First-principles data

* cluster of 2 palladium atoms on a (0001)-oriented 4H-SiC substrate passivated with one H per uppermost Si atom, putative ground state, reactive adsorption included: r²SCAN+rVV10 (remark: this method missed its lab check; it reacts with the surface, and a lower structure may well be missing; this method wrongly makes the bulk metal magnetic) energy per atom relative to the bulk metal 1.20 eV
* Pt_3 on Mo(110)-(2×1)-O (0.5 ML, threefold hollow sites), putative ground state, reactive adsorption included: GGA-PBEsol (remark: the same calculation in r2SCAN+rVV10 missed its lab check; it reacts with the surface, and a lower structure may well be missing) energy per atom relative to the bulk metal 0.00 eV
* Pd_3 cluster on the clean TiC(100) surface, lowest-lying isomer found, unreacted with the support: RPBE (remark: the same calculation in r2SCAN+rVV10 missed its lab check; this method wrongly makes the bulk metal magnetic) energy per atom relative to the bulk metal 0.32 eV
* Cu_3 cluster on the clean IrO2(110) surface, lowest-lying isomer found, unreacted with the support: r²SCAN+rVV10 (remark: this method missed its lab check; the thin slab distorts) energy per atom relative to the bulk metal 0.41 eV, energy released per atom on forming the adsorbed cluster from free gas-phase atoms (positive if exothermic) 3.73 eV